Formula & Symmetry & System & Functional & Result & experimental value \\
\hline
CaPdCu$_{2}$Be$_{2}$ & Imma & ISPIN = 1 & r2SCAN & ρ 5.84 g/cm3; cohesive energy E$_{c}$ 3.88 eV atom⁻¹; DOS at E$_{F}$ 0.356 per eV per atom & - \\
ordered In$_{0.5}$Ga$_{0.5}$S & I4/mcm & - & rev-vdW-DF2 & ρ 4.45 g/cm3; DOS at E$_{F}$ 0.077 per eV per atom & - \\
ZrNbO$_{3}$(PO$_{4}$) & P-3 & - & r2SCAN & ρ 2.98 g/cm3; energy above the convex hull of competing phases 68 meV atom⁻¹; cohesive energy E$_{c}$ 6.49 eV atom⁻¹ & - \\
MgMoZn$_{8}$ & P-3m1 & - & r2SCAN & ρ 7.32 g/cm3; energy above the convex hull of competing phases 64 meV atom⁻¹; cohesive energy E$_{c}$ 1.93 eV atom⁻¹; DOS at E$_{F}$ 0.21 per eV per atom & - \\
NBrO$_{3}$ & C2 & - & r²SCAN+D4 & ρ 2.85 g/cm3; energy above the convex hull of competing phases 123 meV atom⁻¹ & - \\
Tb$_{2}$Cd$_{3}$Si$_{3}$O$_{12}$ & Ia-3d & - & PBEsol & ρ 6.34 g/cm3 & - \\
B2 YbZn & Pm-3m & - & r2SCAN & ρ 8.89 g/cm3; energy above the convex hull of competing phases -46 meV atom⁻¹; cohesive energy E$_{c}$ 2.11 eV atom⁻¹; DOS at E$_{F}$ 0.87 per eV per atom & - \\
Pt$_{2}$Te$_{3}$ & R-3m & - & rev-vdW-DF2 & ρ 10.60 g/cm3; energy above the convex hull of competing phases 0 meV atom⁻¹; DOS at E$_{F}$ 0.29 per eV per atom & - \\
LiGe$_{2}$As$_{3}$ & Cmc2$_{1}$ & - & r2SCAN & ρ 4.50 g/cm3; cohesive energy E$_{c}$ 3.19 eV atom⁻¹ & - \\
Pd$_{3}$Be & Pnma & - & r2SCAN & ρ 10.37 g/cm3; energy above the convex hull of competing phases 25 meV atom⁻¹; cohesive energy E$_{c}$ 4.38 eV atom⁻¹; DOS at E$_{F}$ 0.32 per eV per atom & - \\
CuMg3O4 & Pm-3m & - & r2SCAN & ρ 4.50 g/cm3; cohesive energy E$_{c}$ 4.94 eV atom⁻¹; DOS at E$_{F}$ 0.153 per eV per atom & - \\
PrYO$_{3}$ & Pnma & - & r2SCAN & ρ 6.12 g/cm3; energy above the convex hull of competing phases 26 meV atom⁻¹ & - \\
ordered Zr$_{0.5}$Ti$_{0.5}$S$_{3}$ & Pm & - & r²SCAN+rVV10 & ρ 3.48 g/cm3; energy above the convex hull of competing phases 17 meV atom⁻¹; cohesive energy E$_{c}$ 4.95 eV atom⁻¹ & - \\
Na3CrO3F3 & R3 & - & r²SCAN+rVV10 & ρ 3.11 g/cm3; energy above the convex hull of competing phases 56 meV atom⁻¹; cohesive energy E$_{c}$ 4.27 eV atom⁻¹ & - \\
Sr$_{2}$H$_{2}$(BH$_{4}$)I & R3m & - & r2SCAN & ρ 3.13 g/cm3; energy above the convex hull of competing phases 38 meV atom⁻¹; cohesive energy E$_{c}$ 3.21 eV atom⁻¹ & - \\
PdTeS & Pca2$_{1}$ & - & r2SCAN & ρ 5.94 g/cm3; energy above the convex hull of competing phases 32 meV atom⁻¹; cohesive energy E$_{c}$ 3.42 eV atom⁻¹ & - \\
Cr$_{2}$Ti$_{2}$CN$_{3}$ & R-3m & - & r2SCAN & ρ 5.63 g/cm3; cohesive energy E$_{c}$ 5.95 eV atom⁻¹; DOS at E$_{F}$ 0.177 per eV per atom & - \\
Rb$_{3}$CuSe$_{2}$ & R-3c & - & r²SCAN+rVV10 & ρ 3.56 g/cm3; energy above the convex hull of competing phases -11 meV atom⁻¹; cohesive energy E$_{c}$ 3.04 eV atom⁻¹ & - \\
rock-salt BaS & - & - & r2SCAN & ρ 4.24 g/cm3; energy above the convex hull of competing phases -330 meV atom⁻¹; cohesive energy E$_{c}$ 4.92 eV atom⁻¹ & density = 4.3 g/cm³ (cubic, 293 K), cohesive energy = 218 kcal/mol, or 4.73 eV per atom \\
Zr$_{3}$Os$_{2}$Pt & P-3m1 & - & r2SCAN & ρ 13.13 g/cm3; energy above the convex hull of competing phases 147 meV atom⁻¹; cohesive energy E$_{c}$ 7.17 eV atom⁻¹; DOS at E$_{F}$ 0.68 per eV per atom & - \\
KBi$_{2}$O$_{2}$F$_{3}$ & P4/nmm & - & r2SCAN & ρ 7.24 g/cm3; cohesive energy E$_{c}$ 3.90 eV atom⁻¹ & - \\
MgMnS$_{4}$ & P2$_{1}$/c & - & r2SCAN & ρ 3.05 g/cm3; energy above the convex hull of competing phases 37 meV atom⁻¹; cohesive energy E$_{c}$ 3.71 eV atom⁻¹ & - \\
K3SbBr6 & R-3 & - & r²SCAN+rVV10 & ρ 3.22 g/cm3; cohesive energy E$_{c}$ 2.89 eV atom⁻¹ & - \\
YIrBi & F-43m & - & r²SCAN+rVV10 & ρ 11.16 g/cm3; cohesive energy E$_{c}$ 5.53 eV atom⁻¹; DOS at E$_{F}$ 0.846 per eV per atom & - \\
Rb$_{3}$In$_{10}$ & I4/mmm & - & r²SCAN+rVV10 & ρ 5.43 g/cm3; cohesive energy E$_{c}$ 2.35 eV atom⁻¹; DOS at E$_{F}$ 0.489 per eV per atom & - \\
NbH & Cccm & - & r2SCAN & ρ 7.51 g/cm3; DOS at E$_{F}$ 0.25 per eV per atom & NbH (phase not stated): density = 7.6 g/cm³ \\
TiFe & Pm-3m & - & r2SCAN & ρ 6.79 g/cm3; cohesive energy E$_{c}$ 4.90 eV atom⁻¹; DOS at E$_{F}$ 0.187 per eV per atom & density = 6.5 g/cm³ (298 K, as-cast) \\
SiClF$_{2}$ & P-1 & - & r2SCAN & ρ 2.04 g/cm3; energy above the convex hull of competing phases 38 meV atom⁻¹; cohesive energy E$_{c}$ 4.46 eV atom⁻¹ & - \\
La$_{3}$Ni$_{4}$As$_{4}$O$_{2}$ & I4/mmm & - & r2SCAN & ρ 7.20 g/cm3; energy above the convex hull of competing phases 11 meV atom⁻¹; cohesive energy E$_{c}$ 5.26 eV atom⁻¹; DOS at E$_{F}$ 0.41 per eV per atom & - \\
Ta$_{2}$O$_{5}$ & I-4m2 & - & r2SCAN & ρ 7.55 g/cm3; energy above the convex hull of competing phases 61 meV atom⁻¹; cohesive energy E$_{c}$ 7.33 eV atom⁻¹ & Ta2O5 (phase not stated): density = 8.2 g/cm³ (given as specific gravity), cohesive energy = 7.16 eV per atom (atomization enthalpy at 298 K, from measured heats, thermochemical cycle) \\
KCdSn$_{3}$ & I4mm & - & r2SCAN & ρ 5.47 g/cm3; energy above the convex hull of competing phases 26 meV atom⁻¹; cohesive energy E$_{c}$ 2.50 eV atom⁻¹; DOS at E$_{F}$ 0.27 per eV per atom & - \\
Mg$_{2}$Ti$_{2}$AlB$_{10}$ & P6/mmm & - & r2SCAN & ρ 3.48 g/cm3; energy above the convex hull of competing phases 3 meV atom⁻¹; cohesive energy E$_{c}$ 5.77 eV atom⁻¹; DOS at E$_{F}$ 0.10 per eV per atom & - \\